CHf2Se MAX phase was studied in PBEsol, where its elastic stiffness coefficient c33 equals 334.8 GPa, its elastic stiffness coefficient c44 equals 149.6 GPa, its Poisson's ratio (Voigt–Reuss–Hill average) equals 0.214, its polycrystalline longitudinal sound velocity equals 5.345 km/s, its isotropic aggregate V_S equals 3.224 km/s and its Debye temperature derived from elastic moduli equals 426.5 K.
As2Y3 (space group R-3m) was studied in LDA, where its elastic stiffness coefficient c33 equals 113.0 GPa, its elastic stiffness coefficient c44 equals 18.15 GPa, its Poisson's ratio (Voigt–Reuss–Hill average) equals 0.318, its polycrystalline longitudinal sound velocity equals 4.295 km/s, its isotropic aggregate V_S equals 2.219 km/s and its Debye temperature derived from elastic moduli equals 249.7 K.
CoHf2 (space group I4/mcm) (cell parameters taken from Ta2Co) was studied in r2SCAN, where its elastic stiffness coefficient c33 equals 259.7 GPa, its elastic stiffness coefficient c44 equals 15.37 GPa, its Poisson's ratio (Voigt–Reuss–Hill average) equals 0.452, its polycrystalline longitudinal sound velocity equals 4.088 km/s, its isotropic aggregate V_S equals 1.207 km/s and its Debye temperature derived from elastic moduli equals 165.1 K.
Within HSE06, Mn2V2W (space group R-3m) is found to have an elastic stiffness coefficient c33 of 426.6 GPa, an elastic stiffness coefficient c44 of 144.1 GPa, a Poisson's ratio (Voigt–Reuss–Hill average) of 0.290, a polycrystalline longitudinal sound velocity of 6.398 km/s, an isotropic aggregate V_S of 3.476 km/s and a Debye temperature derived from elastic moduli of 498.0 K.
Cd5MgSe4Te2 (space group P3m1) was studied in PBEsol, where its elastic stiffness coefficient c33 equals 73.63 GPa, its elastic stiffness coefficient c44 equals 12.43 GPa, its Poisson's ratio (Voigt–Reuss–Hill average) equals 0.362, its polycrystalline longitudinal sound velocity equals 3.502 km/s, its isotropic aggregate V_S equals 1.629 km/s and its Debye temperature derived from elastic moduli equals 176.1 K.
ZnZr5 (space group P4/mmm) was studied in PBEsol, where its elastic stiffness coefficient c33 equals 125.1 GPa, its elastic stiffness coefficient c44 equals 52.69 GPa, its Poisson's ratio (Voigt–Reuss–Hill average) equals 0.352, its polycrystalline longitudinal sound velocity equals 4.558 km/s, its isotropic aggregate V_S equals 2.181 km/s and its Debye temperature derived from elastic moduli equals 265.1 K.
BrCa4HN2 (space group R-3m) was studied in PBEsol+D3, where its elastic stiffness coefficient c33 equals 91.56 GPa, its elastic stiffness coefficient c44 equals 37.08 GPa, its Poisson's ratio (Voigt–Reuss–Hill average) equals 0.214, its polycrystalline longitudinal sound velocity equals 6.070 km/s, its isotropic aggregate V_S equals 3.662 km/s and its Debye temperature derived from elastic moduli equals 466.1 K.
Within PBEsol, Pt5GeP (space group P4/mmm) is found to have an elastic stiffness coefficient c33 of 317.8 GPa, an elastic stiffness coefficient c44 of 10.19 GPa, a Poisson's ratio (Voigt–Reuss–Hill average) of 0.427, a polycrystalline longitudinal sound velocity of 4.046 km/s, an isotropic aggregate V_S of 1.447 km/s and a Debye temperature derived from elastic moduli of 197.3 K.
Br4GeRb2 (space group I4/mmm) (cell parameters taken from Cs2GeBr4) was studied in PBEsol, where its elastic stiffness coefficient c33 equals 17.39 GPa, its elastic stiffness coefficient c44 equals 4.85 GPa, its Poisson's ratio (Voigt–Reuss–Hill average) equals 0.254, its polycrystalline longitudinal sound velocity equals 2.499 km/s, its isotropic aggregate V_S equals 1.435 km/s and its Debye temperature derived from elastic moduli equals 141.3 K.
Within r2SCAN, Ag2As4Mg2Sr3 (space group P-3m1) is found to have an elastic stiffness coefficient c33 of 82.28 GPa, an elastic stiffness coefficient c44 of 34.97 GPa, a Poisson's ratio (Voigt–Reuss–Hill average) of 0.223, a polycrystalline longitudinal sound velocity of 4.580 km/s, an isotropic aggregate V_S of 2.736 km/s and a Debye temperature derived from elastic moduli of 308.0 K.
SnS2 (tin(IV) sulfide) (space group P42/nmc) was studied in LDA, where its elastic stiffness coefficient c33 equals 34.18 GPa, its elastic stiffness coefficient c44 equals 16.04 GPa and its Poisson's ratio (Voigt–Reuss–Hill average) equals 0.298.
Cl6InRbZn (space group P312) was studied in PBEsol+D3, where its elastic stiffness coefficient c33 equals 15.45 GPa, its elastic stiffness coefficient c44 equals 8.78 GPa, its Poisson's ratio (Voigt–Reuss–Hill average) equals 0.339, its polycrystalline longitudinal sound velocity equals 3.044 km/s, its isotropic aggregate V_S equals 1.502 km/s and its Debye temperature derived from elastic moduli equals 164.8 K.